Computed values

## Fe8Co2Si (C2/m)
r²SCAN results
magnetic moment: 2.24 μB per atom

## triclinic V3Ti2Li3O10 (P1, triclinic)
r2SCAN+U results
magnetic moment: 0.00 μB per atom

## monoclinic PtY6S5 (C2/m, monoclinic)
r²SCAN results
unscreened plasma frequency ωp from the r²SCAN functional: 1.96 eV
electrical resistivity of a square nanowire 8 nm wide at 300 K (r2SCAN): 103.8 uOhm cm
resistivity due to phonon scattering at 77 K, calculated with Ziman's formula: 9.31 uOhm cm
electron transport lifetime τtr at 300 K (Drude model, r2SCAN): 20.9 fs
temperature coefficient of resistivity (TCR) due to electron-phonon scattering at 300 K, calculated with r2SCAN: 0.366 % per K
r2SCAN electrical resistivity anisotropy ratio (max/min): 1.36

## cubic Pt3Ca (Pm-3m, cubic)
r²SCAN results
mass density: 15.44 g cm⁻³
energy relative to the most stable decomposition products: 188 meV per atom
atomization energy per atom: 5.40 eV atom⁻¹
total DOS at the Fermi energy: 1.00 per eV per atom

## orthorhombic In5Pd6Ba3 (Immm, orthorhombic)
r²SCAN results
bulk modulus K: 59 GPa

## orthorhombic ZrTb2Se5(103) (Pnma, orthorhombic)
r²SCAN results
surface energy γ: 0.64 J m⁻²

## orthorhombic PbNa4O4 (Cmcm, orthorhombic)
HSE results
theoretical bandgap energy: 2.88 eV

## orthorhombic FeBaF4 (Cmc2_1, orthorhombic)
r²SCAN results
formation energy from the elements: -3.29 eV atom⁻¹

## Heusler SnHfNi2, wavelength: 555, thickness: 200
GGA-PBEsol results
lowest plasma energy Ep over electric-field directions: 4.11 eV
median-to-maximum ratio of the plasma frequencies along the three principal axes: 1
reflectance at 555 nm: 46 %
plasmonic quality factor −ε1/ε2 at 555 nm: 0.00
CIELAB lightness: 73.1
redness (a*): 3

## tetragonal Mn2B (I4/mcm)
r²SCAN results
mass density: 7.30 g cm⁻³
energy relative to the most stable decomposition products: 40 meV per atom
atomization energy per atom: 4.49 eV atom⁻¹
total DOS at the Fermi energy: 0.30 per eV per atom
experimental value: density 7.2 g/cm³ (tetragonal, 298 K)

## cubic Ru2Mn2Cu3CaO12 (Pn-3, cubic)
r²SCAN results
mass density: 6.22 g cm⁻³
energy relative to the most stable decomposition products: 14 meV per atom
atomization energy per atom: 4.89 eV atom⁻¹
total DOS at the Fermi energy: 0.22 per eV per atom

## monoclinic GaAg2NaF6 (P2_1/c, monoclinic)
r2SCAN, of the electrons alone, at long wavelengths results
RI: 1.589
birefringence δ: 0.007

## tetragonal Sr8K (I4/mmm, tetragonal)
r²SCAN results
elastic shear modulus: 5 GPa
Young's modulus: 13 GPa

## CaNiIn2 (Cmcm), (041) surface, no spin
r2SCAN+rVV10 results
work function φ: 3.57 eV

## rhombohedral PdFeSr2O6 (R-3, rhombohedral)
r2SCAN+U results
largest local moment: 3.76 Bohr magnetons
μ_0M_s: 0.00 T
spin polarization ratio at the Fermi energy (absolute value): 0.00 %
energy of the lowest non-ferromagnetic order relative to the ferromagnetic state: -45 meV per magnetic atom

## hexagonal AuRhBa2 (P6_3/mmc, hexagonal)
r2SCAN+rVV10 results
plasma frequency ωp along a: 1.68 eV
plasma energy along the b direction: 1.68 eV
plasma energy along the c direction: 2.38 eV
max. eigenvalue of the ωp tensor: 2.38 eV